First-principles data

Within PW6B95-D3(BJ)//ωB97X-D3(BJ), the gas-phase formation of SiHCl3 and SiH3Cl from SiCl4 and SiH4 via ligand exchange (remark: not checked against measurements) is found to have an enthalpic barrier at 298 K from infinitely separated reactants along the singlet reaction path of 176.6 kJ/mol.

the gas-phase reaction SiMe3(NHSiMe3) + HF → SiMe3F + SiMe3(NH2) was studied in ωB97M-V//PBE0-D3(BJ) (remark: not checked against measurements; the barrier from the reactants' complex may be much higher), where its enthalpy of activation at 298 K (one step, relative to separated reactants) equals 41.3 kJ/mol, its apparent Gibbs free energy barrier of the single step at 298 K and 1 bar, relative to infinitely separated reactants equals 87 kJ/mol, its apparent Gibbs free energy barrier of the single step at 500 K and 1 bar, relative to infinitely separated reactants equals 120 kJ/mol and its apparent Gibbs free energy barrier of the single step at 700 K and 1 bar, relative to infinitely separated reactants equals 153 kJ/mol.

Within ωB97M-V//PBE0-D3(BJ), the gas-phase reaction TiEt4 + NH3 → TiEt3(NH2) + C2H6 (remark: not checked against measurements; the barrier from the reactants' complex may be much higher) is found to have an enthalpy of activation at 298 K (one step, relative to separated reactants) of 47.8 kJ/mol, an apparent Gibbs free energy barrier of the single step at 298 K and 1 bar, relative to infinitely separated reactants of 102 kJ/mol, an apparent Gibbs free energy barrier of the single step at 500 K and 1 bar, relative to infinitely separated reactants of 137 kJ/mol and an apparent Gibbs free energy barrier of the single step at 700 K and 1 bar, relative to infinitely separated reactants of 171 kJ/mol.

Within CCSD(T)//ωB97X-D3(BJ), IrCl(CO)2 + SiH2Cl2 → Ir(SiH2Cl)Cl2(CO)2 (gas phase, oxidative addition) (remark: the same calculation in ωB97M-V missed its lab check on activation energies; its basis overbinds saddles with such heavy atoms, so the barrier is probably too low) is found to have an enthalpic barrier at 298 K from infinitely separated reactants along the singlet reaction path of -30.3 kJ/mol.